The antimony–tellurium complex (Sb_Si–Te_Si) in Si-I (0 charge state, S = 1/2, near-C3v symmetry) was studied in HSE06 (remark: the cell is far too small for this state), where its summed spin population Σρ(Sb) equals 0.01 electrons, its summed spin population Σρ(Si) equals 0.97 electrons and its summed spin population Σρ(Te) equals 0.03 electrons.